According to r2SCAN+rVV10, the etch step (*Ge)2(*SiH)Ge• + COF2(g) → (*Ge)2(*SiH)GeF + COF(g) (the dangling bond taking F from COF2) on Si0.5Ge0.5(100)-(2×1), with one H on each dimer atom (1.22 nm² cell) (remark: one random arrangement of the alloy) has a length of the new Ge-F bond in the product of 1.77 Å.